First-principles data

Formula, Space group, Method, Remark, Energy of mixing from HgMgS2 and HgMgSe2 in the P3m1 structure [meV/atom]
Hg3Mg3Se5S, No. 157, r2SCAN, doubtful: it includes the strain energy of another functional's geometry, 7.554